Ba2Cu3P [Pmm2]
functional: PBEsol
lowest optical phonon at the zone centre (negative if imaginary): 68.67 cm⁻¹
electron-phonon coupling constant λ: 0.300
electrons' mean free path at 300 K: 7.158 nm